[WC] rock-salt SrSe (space group Fm-3m), +3% biaxial strain in the (001) plane, other dimensions held: strain energy Es = 18.29 meV atom⁻¹, average in-plane normal stress (+ tensile, − compressive) = 2.986 GPa
[DFT-LDA] AlGa2InAs4 (space group P-42m, no. 111): E_form = -0.31 eV per atom
[r2SCAN meta-GGA] perovskite potassium magnesium fluoride (space group Pm-3m, no. 221), at a pressure of 9 GPa: CBM effective mass = 0.51 m0
[DFT-LDA] Ag2Mg2SbAs (space group P-4m2, no. 115) (remark: doubtful: it includes the strain energy of another functional's geometry): excess enthalpy over a mechanical mixture of F-43m MgAgSb and F-43m MgAgAs = 14.69 meV atom⁻¹
[DFT (PBEsol)] spinel Al2MgSe4: cell volume per atom = 22.1 Å³ per atom
[DFT (PBEsol)] Mg2LiP2 (space group I4/mmm, no. 139): lowest zone-center optical phonon frequency (negative if imaginary) = -118.4 1/cm
[EAM (force field)] MoTa (space group Pm-3m, no. 221): cell volume per atom = 16.7 Å³ per atom
[DFT (PBE)] HfZrCN (space group P3m1): cell volume per atom = 12.4 Å³ per atom